According to transition-state theory on rev-vdW-DF2//r2SCAN+rVV10 (no better than guessing on published processes), the initial uptake of tricarbonyl(cycloheptatriene)molybdenum after the inhibitor aniline (100 Pa; a full layer wherever it stays) on clean molybdenum (110) versus OH-terminated amorphous SiO2 (4.1 OH/nm²) (precursor at 10 Pa) (remark: this method missed its lab check on sticking probabilities; first steps on ideal surfaces, not a film's selectivity; one patch of a glass that a learned potential made; the limits are for a further step that takes 1 s or no time; the slab has a lower form; this approach missed its lab check on selectivity; uptake on Mo(110) is rough; uptake on SiO2 may be too low) has a lower limit of log10 of the uptake-rate ratio Mo(110)/SiO2 at 150 °C of -18.5, a lower limit of log10 of the uptake-rate ratio Mo(110)/SiO2 at 250 °C of -15.5, a lower limit of log10 of the uptake-rate ratio Mo(110)/SiO2 at 350 °C of -14.1, a log10(uptake rate on Mo(110) / uptake rate on SiO2) at 150 °C, upper limit of -16.8, a log10(uptake rate on Mo(110) / uptake rate on SiO2) at 250 °C, upper limit of -11.7 and a log10(uptake rate on Mo(110) / uptake rate on SiO2) at 350 °C, upper limit of -8.9.